Computed values

With r2SCAN, we obtain for Ca8Rh2Pd (space group Cm) a DOS(E_F) of 0.61 per eV per atom.